compound & symmetry & method & E_form [eV per atom] \\
\hline
InAlAs2 & Pna21 & HSE06 hybrid DFT & -0.47 \\